{"compound": "Rh thermal ALD process RhH(PF3)4/1,3-cyclohexadiene on Rh(111)", "system": "doses: 10 Pa for 2 s then 100 Pa for 10 s, with 5 s purges, chd: 1,3-cyclohexadiene", "method": "a mean-field microkinetic model on rev-vdW-DF2 (worse than guessing on published processes)", "remark": "this model missed its lab check; no growth of Rh, with solid Rh2P favoured; that may be false, as this functional puts deposition too far uphill; the precursor alone deposits more if its residues can form a compound; not yet steady", "net Rh growth per cycle (200 °C) [atoms/nm²]": 0.037}